DFT results

HSE06 ΔSCF on r²SCAN geometries run on reduced-density amorphous InGaZnO₄ (ρ = 5.24 g cm⁻³), Zn atom (neighbours O at 1.94, 2.05 and 2.09 Å; H at 1.54 Å; nearest metal Ga at 2.70 Å; 1.54 Å from the defect) at an O vacancy with one H 2.5 Å away (charge -1; as H on metal; the missing O was bonded to 2 In and 2 Zn; the metals nearest to the vacant site are In at 1.7 Å, Zn at 1.8 Å, In at 2.1 Å, Zn at 2.3 Å and Ga at 3.4 Å) (remark: not checked against measurements; a learned potential made the glass; it may ionize in a larger cell; metals trap two of the electrons, and in HSE06 such forms are almost never as stable as charge +1; without the cell's charged background, about 0.2 eV higher per unit of positive charge) finished: Zn 2p core-level binding energy shift relative to the Zn average in the defect-free film = -0.63 eV
BEEF-vdW on rev-vdW-DF2 geometries run on Pt(111) (clean surface), ordered monolayer of the phosphonic acid C8H19O3P (R-PO(OH)2 → RPO3H* + ½ H2, R = octyl), 4.28 molecules per nm², 2 per cell (remark: not checked against measurements) finished: Φ_bare = 5.92 eV
PBEsol run on OH-terminated amorphous HfO₂ (6.7 OH nm⁻²), band of the antisymmetric Hf-O stretch of O bonded to two Hf (one mode per cell) at the reacting site after the step O-HfCl3* + H2O → O-HfCl2(OH)* + HCl (earlier: HfCl4 binds at O-H and loses Cl as HCl), 1.2 nm² cell (remark: one small patch, and a learned potential made the glass; the product may have lower forms) finished: d_avg of the bonds involved in the stretching mode = 1.907 Å
DD-r²SCAN run on α-Al₂O₃, Co(Al) center, net spin 3 μB at charge -1 and 2 μB at charge -2 finished: generalized coordinate change ΔQ, charge states -1/-2 = 1.10 amu^½ Å, largest shift in atomic position between the relaxed -1 and -2 charge states = 0.07 Å